We ran r2SCAN+U on the cesium lithium iron oxide Cs2Li3FeO4 in Ibam and found that its V/N is 15.0 A^3/atom.
We ran r2SCAN+U+rVV10 on Rb2AgCuBr4Cl2 in I4/mmm and found that its Ag-4d N(EF) per eV per Ag atom is 0.23, its Cu-3d N(EF) per eV per Cu atom is 0.28, its Br-4p N(EF) per eV per Br atom is 0.20 and its Cl-3p N(EF) per eV per Cl atom is 0.17.
When K6Au2I3Cl in C2/m is calculated with r2SCAN+rVV10, the average Bader charge of K is 0.82 e, the average Bader charge of Au is -0.81 e, the average Bader charge of I is -0.81 e and the average Bader charge of Cl is -0.87 e.
When Mg2NbMoO6 in R3 is calculated with r2SCAN+U, the ab-plane hole mass is 14 m_e and the hole effective mass along the c axis is 27 m_e.
When the cesium rubidium indium chloride CsRbIn2Cl4 in P2/m is calculated with r2SCAN+rVV10, the V/N is 34.9 A^3/atom.
When the rubidium potassium sodium bromide RbK2NaBr4 in Cmcm is calculated with HSE, the calculated band gap is 5.23 eV.
We ran r²SCAN on the Sr-Mg-In compound SrMgIn in Pnma and found that its Sr-4d N(EF) per eV per Sr atom is 0.68, its In-5s N(EF) per eV per In atom is 0.026 and its In-5p N(EF) per eV per In atom is 1.22.
We ran r²SCAN on europium(II,III) sulfide (Eu3S4) in I-43d and found that its average Bader charge of Eu is 1.68 e and its average Bader charge of S is -1.26 e.
When Fr5AgO2Te in P4/mmm is calculated with r2SCAN+rVV10, the convex hull distance ΔE_hull is 27 meV/atom, the mass per unit volume is 6.33 g/cc and the ΔHf (incl. SOC) is -1.081 eV/atom.
We ran r²SCAN on Ni21SnB20 in Pm-3m and found that its number of 3d electrons per nickel atom in filled states is 8.8, its occupied Ni 3d band centre relative to EF is -2.26 eV, its number of 5s electrons per tin atom in filled states is 1.8, its occupied Sn 5s band centre relative to EF is -6.86 eV, its number of 5p electrons per tin atom in filled states is 2.5 and its occupied Sn 5p band centre relative to EF is -3.57 eV.
We ran r²SCAN on the La-Cu-Bi compound La5Cu2Bi in I4/mcm and found that its average Bader charge of La is 0.95 e, its average Bader charge of Cu is -1.51 e and its average Bader charge of Bi is -1.75 e.
When the Ti-Mo-Ir compound Ti4MoIr5 in P4/mmm is calculated with r²SCAN, the imaginary part of the interband dielectric function at 0.5 eV is 41, the imaginary part of the interband dielectric function at 0.75 eV is 21, the imaginary part of the interband dielectric function at 1 eV is 15, the imaginary part of the interband dielectric function at 1.25 eV is 15, the imaginary part of the interband dielectric function at 1.5 eV is 17 and the imaginary part of the interband dielectric function at 2 eV is 33.